IrNi3Se8 (P-3m1), sheet, 3 monolayers by r2SCAN+rVV10 -> density of states within about 0.2 eV of the Fermi level 0.300 states/eV per atom
TaWMo2N4 (C2), neutral missing N atom (next to 3 Mo, 2 Ta and 1 W), supercell size: 24 atoms, reference: pure elements by PBEsol -> formation energy 1.49 eV
W8NiIr11Co12 (Cmm2) by PBEsol -> density of states within about 0.4 eV of the Fermi level 0.739 states/eV per atom, spin polarisation near the Fermi level -1.31 %, largest spin moment on one atom 0.778 μB
Ti5RhCo4 (P4/mmm), (101) slab, film thickness 11.5 Å by PBEsol -> work function 4.10 eV
LaAg3Zn2 (P63/mmc), (10-10) slab, film thickness 11.8 Å by optPBE-vdW (remark: doubtful: it includes the strain energy of another functional's geometry) -> surface energy 1.01 J/m²
TlCl (Fm-3m), substitutional Pb on the Tl site, substitution level 1/16 by vdW-DF3-opt1 (remark: doubtful: it includes the strain energy of another functional's geometry) -> substitution energy 1.21 eV
Ba3BiO (R-3m), substitutional Si on the Bi site, substitution level 1/7 by r2SCAN -> lattice constant a 7.681 Å, lattice constant c 9.416 Å, mean distance from the doped site to its 12 nearest neighbours 3.770 Å, change in volume per atom -0.724 %
Ba4Au3Al (Pmm2), neutral missing Al atom, calculated in a cell of 32 atoms by HSE06 -> density of states within about 0.4 eV of the Fermi level 0.674 states/eV per atom
BaB2GeO6 (R-3) by HSE06 -> formation energy -2.46 eV per atom
Ca8PtIn2 (C2/m), (001) slab, film thickness 13.5 Å by r2SCAN -> surface energy 0.75 J/m²
BaAsF (C2/m) by PBEsol -> formation energy -2.29 eV per atom
Si3C (Cmcm), neutral missing Si atom (next to 2 C), calculated in a cell of 32 atoms by r2SCAN -> density of states within about 0.4 eV of the Fermi level 0.201 states/eV per atom